Al5As4Sb (#119) | MACE-MPA-0 (machine-learned potential) | elastic constant C44: 44.41 GPa | VRH Poisson's ratio: 0.314 | empirically estimated Vickers hardness: 4.770 GPa | longitudinal wave velocity of the polycrystalline aggregate: 5.551 km s⁻¹ | transverse wave speed cT in a polycrystalline solid: 2.892 km s⁻¹ | Debye temperature (elastic): 331.9 K
HfSSe, sheet | HSE06 | calculated largest energy gap near the Fermi level: 1.554 eV | calculated energy of the lowest unoccupied state relative to the highest occupied state: 1.554 eV